First-principles data

crystal & space group & case & functional & surface energy σ [J/m2] \\
\hline
heterosite iron phosphate(1 0 1) & - & 2 O termination above O & r2SCAN+U & 0.7 \\
Ti6C5(0 0 1) & C2/m, #12 & half a layer of C termination above 3 Ti & r2SCAN meta-GGA & 3.3 \\
Sr3HfTi2O9(10-10) & P-3m1, #164 & half a layer of O termination above SrTiO, 2 O and SrHfO & r2SCAN meta-GGA & 1.1 \\
chalcopyrite CdSnP2 & I-42d & (103) surface, ending in half a plane of P over Sn, P and Cd & r2SCAN+rVV10 & 0.9 \\